{"compound": "hexagonal lanthanum oxide", "system": "Ni-on-La substitution (Ni_La), charge -1, spin 1, about C3v symmetry, nucleus: La with 7 O at 2.35 to 2.82 Å, 5.38 Å from the atom with the most spin", "method": "PBEsol on HSE06 geometries", "remark": "hardly checked against measurements for such a metal; the isotropic part lacks core polarization", "isotropic HFCC for lanthanum-139 [MHz]": 0.91, "¹³⁹La dipolar hyperfine term A_dip (A∥ = A_iso + 2A_dip) [MHz]": 0.51}